First-principles data

Ge3Te2Se in Pmmn by r²SCAN+rVV10 -> field gradient Vzz (Te) 3.45 ×10²¹ V/m², field gradient's asymmetry (Te) 0.31, field gradient Vzz (Se) -2.64 ×10²¹ V/m², field gradient's asymmetry (Se) 0.12
KSnCl₃ in R3c, #161 by r²SCAN+rVV10 -> field gradient Vzz (Cl) 10.9 ×10²¹ V/m², field gradient's asymmetry (Cl) 0.19, quadrupole coupling size (Cl) 21.5 MHz, highest NQR line (Cl) 10.8 MHz